bare Ru(0001), band of the Co-C stretch of C bonded to Co, O and three Ru (one mode per cell) at the reacting site after the step CoCp(CO)2 → Co(C5H5)(CO)* + CO*, 1.0 nm² cell by DFT-PBEsol (remark: such values missed their lab check in r2SCAN+rVV10; the product may have lower forms) => harmonic vibrational frequency 567 cm⁻¹
α-cristobalite SiO2(101) with 2.4 OSiMe3 and 2.4 OH per nm², band of the O-H stretch of OH bonded to Si (one mode per cell) at the reacting site before the step O-H* + SiMe3(NMe2) → O-SiMe3* + HNMe2, 1.6 nm² cell by DFT-PBEsol (remark: such values missed their lab check in r2SCAN+rVV10; one of several forms of this termination) => harmonic vibrational frequency 3697 cm⁻¹
Si(100)-(2×1), with one H on each dimer atom, band of the antisymmetric C-H stretch of CH2 bonded to C and N (3 modes per cell) at the reacting site after the step Si-H* + Hf(NEt2)4 → Si-Hf(NEt2)3* + HNEt2, 1.2 nm² cell by rev-vdW-DF2 (remark: the product may have lower forms) => mean harmonic wavenumber weighted by IR intensity 2874 cm⁻¹
wurtzite AlN (P63mc), Ga on Al's site next to interstitial N, charge +1, Cs symmetry, local vibrational mode: the only one, mainly a stretch of N-N by PBEsol at r2SCAN's lattice => harmonic frequency 1497 cm⁻¹